Compound, Space group, Case, Theory, Remark, Result
MnIr3Al2, P-3m1, "(10-10) surface, 14.7 Å film", hybrid DFT (HSE06), -, computed band gap 0.00 eV
ordered Sn0.125Ge0.625Si0.25, Pmm2, "point defect Pb(Sn), 1-in-4 replacement", hybrid DFT (HSE06), -, computed widest gap near the Fermi level 0.477 eV; computed gap between filled and empty levels 0.477 eV
Ge3I2S2, C2/m, "freestanding sheet, layer count 2", rVV10, -, computed smallest direct gap 1.248 eV
BHf5N4, I4/m, "point defect O(N), 1-in-12 replacement", SevenNet-l3i5 (machine-learned potential), -, substitution energy -1.21 eV
Au3Zn(11-20), P-6m2, d_slab = 8.7 Å, HSEsol, doubtful: it includes the strain energy of another functional's geometry, surface energy 1.07 J/m²
HfNi2Si2, I4/mmm, "point defect Sb(Ni), 1-in-10 replacement", DFT-PBEsol, -, density of states within about 0.4 eV of the Fermi level 0.392 states/eV per atom
Al3V5(100), I4/mmm, d_slab = 5.5 Å, DFT-PBEsol, -, work function 4.53 eV
Ni3Si2Y, P63/mmc, -, DFT-PBEsol, -, density of states within about 0.4 eV of the Fermi level 0.591 states/eV per atom
Co4Hf2ScSi4, C2/m, -, DFT (r2SCAN), -, lattice constant a 7.457 Å; lattice constant b 12.52 Å; lattice constant c 3.751 Å
Sc5Ru4Rh, P4/mmm, "(110) surface, 6.7 Å film", HISS, -, density of states within about 0.2 eV of the Fermi level 0.660 states/eV per atom
Ag4Al5, P-1, "(100) surface, 16.1 Å film", HSE12, -, computed band gap 0.00 eV
Al2InPd8, C2/m, -, PET-OMat-S (machine-learned potential), -, shear modulus (Hill average) 40.91 GPa; Young's modulus (Hill average) 112.0 GPa; Poisson's ratio (Hill average) 0.368; longitudinal speed of sound in a polycrystal 4.448 km/s; transverse speed of sound in a polycrystal 2.030 km/s; elastic Debye temperature 273.1 K
RuV3, Fm-3m, "neutral point defect Vac(Ru), 32-atom cell, Ru-rich growth conditions", r2SCAN+SOC, -, defect formation energy 4.85 eV
AgInO5Se, C2/c, "neutral point defect V(In), supercell size: 32 atoms, reference: pure elements", DFT (r2SCAN), -, defect formation energy 6.97 eV
Ge4La2PdRh, Amm2, -, HISS, -, density of states within about 0.2 eV of the Fermi level 0.370 states/eV per atom
HfPtSi2(010), Pmn21, d_slab = 5.7 Å, DFT-PBEsol, -, work function 4.58 eV